First-principles data

| crystal | system | functional | result |
|---|---|---|---|
| an intermediate of the gas-phase ligand exchange NbH3Cp2 + AlCl3 → NbH3CpCl + AlCpCl2 | singlet, with both the old and the new bonds | ωB97X-D3(BJ) | aluminum–carbon distance for the bond that the reaction forms 1.99 Å; Mayer bond order for the aluminum–carbon bond established in the course of the reaction 1.06 |
| the transition state of the gas-phase ligand exchange AlH(CH3)2 + SiCl(CH3)3 → AlH(CH3)Cl + Si(CH3)4 | singlet path | ωB97X-D3(BJ) | Al-C distance (breaking bond) 2.03 Å; Mayer bond order for the Al-C bond being cleaved 0.75; Si-Cl distance (breaking bond) 2.50 Å; Mayer bond order for the Si-Cl bond being cleaved 0.48; forming Al–Cl bond length 2.26 Å; MBO(Al···Cl) for the bond being formed 0.67 |
| intermediate of the gas-phase ligand exchange PtH2(MeCp)(CH3) + AlH3 → PtH3(MeCp) + AlH2(CH3) | 2S+1 = 1, both reactant-side and product-side bonds present | ωB97X-D3(BJ) | aluminum–carbon distance for the bond that the reaction forms 2.09 Å; Mayer bond order for the aluminum–carbon bond established in the course of the reaction 0.71 |
| intermediate of the gas-phase ligand exchange MnCp2 + Al(CH3)3 → Mn(CH3)Cp + Al(CH3)2Cp | sextet, with both the old and the new bonds | ωB97X-D3(BJ) | aluminum–carbon distance for the bond that the reaction forms 2.14 Å; Mayer bond order for the aluminum–carbon bond established in the course of the reaction 0.80 |
| the transition state of the gas-phase ligand exchange TaH3Cp2 + AlH3 → TaH4Cp + AlH2Cp | singlet path, step 1 of 2 | ωB97X-D3(BJ) | aluminum–carbon distance for the bond that the reaction forms 2.58 Å; Mayer bond order for the aluminum–carbon bond established in the course of the reaction 0.35 |
| insertion channel of the gas-phase SiHCl + Al(CH3)3 reaction leading to Al(SiHClCH3)(CH3)2 | - | ωB97X-D3(BJ) | length of the first reactant's aluminum–carbon bond undergoing reaction 1.96 Å; Mayer bond order (MBO) of the reactive Al–C bond in the first reactant 1.05; Hirshfeld atomic charge on aluminum in reactant 1 0.59 e |
| an intermediate of the gas-phase ligand exchange Mo(CH2CHCH2)4 + AlCl3 → Mo(CH2CHCH2)3Cl + Al(CH2CHCH2)Cl2 | singlet, with both the old and the new bonds | ωB97X-D3(BJ) | aluminum–carbon distance for the bond that the reaction forms 1.98 Å; Mayer bond order for the aluminum–carbon bond established in the course of the reaction 0.97 |